Cu diffusing along the (11-23)[1-100] STGB of hcp Ru; RPBE (remark: the same calculation in r2SCAN missed its lab check); diffusion barrier of the Cu_RuV_Ru pair along [1-100] 1.14 eV; diffusion barrier of the Cu_RuV_Ru pair along [11-2-2] 1.23 eV; E<sub>m</sub>(Cu_i) along [1-100], interstitial or interstitialcy 0.41 eV; E<sub>m</sub>(Cu_i) along [11-2-2], interstitial or interstitialcy 1.08 eV